First-principles data

Formula & Space group & Theory & Remark & Enthalpy of mixing ΔH$_{mix}$ from the R3 end members Al$_{2}$SnI$_{6}$ and Al$_{2}$SnBr$_{6}$ [meV per atom] \\
\hline
Al$_{2}$Br$_{4}$I$_{2}$Sn & P1, no. 1 & SOGGA11 & doubtful: it includes the strain energy of another functional's geometry & 3.027 \\
Al2SnI4Br2 & P1 & rev-vdW-DF2 & - & 1.488 \\
Al$_{2}$Br$_{5}$ISn & P1, no. 1 & rev-vdW-DF2 & - & 0.905 \\